We ran RPBE on orthorhombic Pd$_3$Te$_2$ (Cmcm) (reactions: hydrogen, pH: 0) and found that its HER limiting potential (RPBE) is -0.24 V and its ΔG_H* (RPBE) is 0.24 eV.